{"formula": "gas-phase dissociative electron attachment e⁻ + AlMe(SMe) → Al(SMe)⁻ + CH3", "xc": "r²SCAN-D4//ωB97X-D3(BJ)", "remark": "not checked against measurements", "minimum energy thermochemically required for the reaction at 0 K [eV]": 1.30}
{"formula": "dissociative electron attachment to gas-phase MoH₃ yielding H⁻ and MoH₂", "xc": "ωB97M-V//ωB97X-D3(BJ)", "remark": "not checked against measurements", "minimum energy thermochemically required for the reaction at 0 K [eV]": 1.69}
{"formula": "gas-phase ion-pair dissociation e⁻ + V(CF₃)Cl₃ → V(CF₃)Cl₂⁺ (rearranged) + Cl⁻ + e⁻", "xc": "r²SCAN-D4//ωB97X-D3(BJ)", "remark": "not checked against measurements", "minimum energy thermochemically required for the reaction at 0 K [eV]": 7.64}
{"formula": "gas-phase dissociative ionization e⁻ + PhSH → Ph⁺ + SH + 2 e⁻", "case": "parent molecule: benzenethiol", "xc": "ωB97M-V//ωB97X-D3(BJ)", "remark": "not checked against measurements", "minimum energy thermochemically required for the reaction at 0 K [eV]": 11.82}
{"formula": "reaction Si(SiCl₃)Cl(g) + e⁻ → SiCl⁻(g) + SiCl₃(g)", "xc": "CCSD(T)//ωB97X-D3(BJ)", "remark": "not checked against measurements", "minimum energy thermochemically required for the reaction at 0 K [eV]": 1.34}
{"formula": "gas-phase dissociative electron attachment e⁻ + AlCpH2 → AlH2 + Cp⁻", "xc": "r²SCAN-D4//ωB97X-D3(BJ)", "remark": "not checked against measurements", "minimum energy thermochemically required for the reaction at 0 K [eV]": 1.56}
{"formula": "Cl⁻ + AlCl(NC₄H₈)⁺ ion-pair channel of gas-phase AlCl₂(NC₄H₈) under electron impact", "case": "ligand: pyrrolidino", "xc": "PBE0-D3(BJ)//ωB97X-D3(BJ)", "remark": "not checked against measurements", "minimum energy thermochemically required for the reaction at 0 K [eV]": 8.48}
{"formula": "gas-phase dissociative ionization e⁻ + Ta(vinyl)F4 → Ta(vinyl)F3⁺ + F + 2 e⁻", "xc": "r²SCAN-D4//ωB97X-D3(BJ)", "remark": "not checked against measurements", "minimum energy thermochemically required for the reaction at 0 K [eV]": 12.96}
{"formula": "the gas-phase dissociative electron attachment e⁻ + Sr(O2CH) → Sr + O2CH⁻", "xc": "PBE0-D3(BJ)//ωB97X-D3(BJ)", "remark": "not checked against measurements", "minimum energy thermochemically required for the reaction at 0 K [eV]": 1.34}
{"formula": "the gas-phase ion-pair formation e⁻ + SbFBr2 → SbBr2⁺ + F⁻ + e⁻", "xc": "CCSD(T)//ωB97X-D3(BJ)", "remark": "not checked against measurements", "minimum energy thermochemically required for the reaction at 0 K [eV]": 9.33}
{"formula": "gas-phase dissociative electron attachment e⁻ + Nb(NtBu)F2 → NbF2⁻ + NtBu", "xc": "PBE0-D3(BJ)//ωB97X-D3(BJ)", "remark": "not checked against measurements", "minimum energy thermochemically required for the reaction at 0 K [eV]": 4.21}
{"formula": "gas-phase ion-pair formation e⁻ + Hmmp → mmp⁺ (rearranged) + H⁻ + e⁻", "case": "parent molecule: 1-methoxy-2-methyl-2-propanol, mmp: 1-methoxy-2-methyl-2-propoxyl radical", "xc": "ωB97M-V//ωB97X-D3(BJ)", "remark": "not checked against measurements", "minimum energy thermochemically required for the reaction at 0 K [eV]": 9.19}
{"formula": "gas-phase dissociative electron attachment e⁻ + TiCp(OMe) → Ti(OMe) + Cp⁻", "xc": "ωB97M-V//ωB97X-D3(BJ)", "remark": "not checked against measurements; a ground state's spin is unsure", "minimum energy thermochemically required for the reaction at 0 K [eV]": 2.79}
{"formula": "gas-phase ion-pair formation e⁻ + TeMe(SMe) → Te(SMe)⁻ + CH3⁺ + e⁻", "xc": "ωB97M-V//ωB97X-D3(BJ)", "remark": "not checked against measurements", "minimum energy thermochemically required for the reaction at 0 K [eV]": 9.95}
{"formula": "gas-phase dissociative ionization e⁻ + 1,3-C4F6 → C2F3⁺ + C2F3 + 2 e⁻", "case": "parent molecule: hexafluoro-1,3-butadiene", "xc": "B2GP-PLYP-D3(BJ)//ωB97X-D3(BJ)", "remark": "this method's mean absolute error is over its lab check's limit; a ground state's spin is unsure", "minimum energy thermochemically required for the reaction at 0 K [eV]": 15.39}
{"formula": "gas-phase dissociative electron attachment e⁻ + P(OMe) → P⁻ + OCH3", "xc": "PBE0-D3(BJ)//ωB97X-D3(BJ)", "remark": "not checked against measurements", "minimum energy thermochemically required for the reaction at 0 K [eV]": 2.45}
{"formula": "O⁻ + V(NH₂)₃⁺ ion-pair channel of gas-phase VO(NH₂)₃ under electron impact", "xc": "r²SCAN-D4//ωB97X-D3(BJ)", "remark": "not checked against measurements", "minimum energy thermochemically required for the reaction at 0 K [eV]": 11.93}
{"formula": "gas-phase ion-pair formation e⁻ + Ir(allyl)(CO)2 → Ir(CO)2⁻ + allyl⁺ + e⁻", "xc": "ωB97M-V//ωB97X-D3(BJ)", "remark": "not checked against measurements", "minimum energy thermochemically required for the reaction at 0 K [eV]": 9.74}
{"formula": "gas-phase electron-impact dissociative ionization ScBr₂(NH₂) + e⁻ → NH₂⁺ + ScBr₂ + 2e⁻", "xc": "CCSD(T)//ωB97X-D3(BJ)", "remark": "not checked against measurements", "minimum energy thermochemically required for the reaction at 0 K [eV]": 15.76}
{"formula": "gas-phase dissociative electron attachment e⁻ + Y(OMe) → Y + OCH3⁻", "xc": "r²SCAN-D4//ωB97X-D3(BJ)", "remark": "not checked against measurements; an atom's spin-orbit lowering may be too small", "minimum energy thermochemically required for the reaction at 0 K [eV]": 3.36}
{"formula": "the gas-phase ion-pair formation e⁻ + Mo(C4H6)(CO)2 → Mo(CO)2⁻ + 1,3-C4H6⁺ + e⁻", "case": "ligand: butadiene", "xc": "ωB97M-V//ωB97X-D3(BJ)", "remark": "not checked against measurements", "minimum energy thermochemically required for the reaction at 0 K [eV]": 10.64}
{"formula": "gas-phase ion-pair formation e⁻ + Ti(NHMe)(OMe)3 → Ti(NHMe)(OMe)2⁺ + OCH3⁻ + e⁻", "xc": "B2GP-PLYP-D3(BJ)//ωB97X-D3(BJ)", "remark": "not checked against measurements", "minimum energy thermochemically required for the reaction at 0 K [eV]": 8.81}
{"formula": "dissociative electron attachment to gas-phase AsH₂(CF₃) forming CF₃⁻ and AsH₂", "xc": "PBE0-D3(BJ)//ωB97X-D3(BJ)", "remark": "not checked against measurements", "minimum energy thermochemically required for the reaction at 0 K [eV]": 1.10}
{"formula": "the gas-phase dissociative ionization e⁻ + BCpCl2 → BCl2⁺ + Cp + 2 e⁻", "xc": "PBE0-D3(BJ)//ωB97X-D3(BJ)", "remark": "not checked against measurements", "minimum energy thermochemically required for the reaction at 0 K [eV]": 10.96}